Calculated properties

## free-standing wz-ZnO(0001) (bulk space group P6_3mc, thickness of 6 cation layers), (2×2) cell, Cl⁻(ads) on the + face, H⁺(ads) on the − face, 4 of each per 36 Å²
r2SCAN+rVV10 results
remark: not checked against measurements; includes the effect of the field from its faces' net charge
excess stress per surface in the direction of the 6.46 Å cell edge (positive values tensile): 1.61 N/m
excess stress per surface transverse to the 6.46 Å cell edge (positive values tensile): 1.74 N/m
excess shear stress abs(σ_12) per slab surface (axis 1 along the 6.46 Å lattice vector): 0.11 N/m